First-principles data

* orthorhombic RbTlAu2I4(010) [I222, orthorhombic], 12.8 Å film: r2SCAN+rVV10 IP 6.04 eV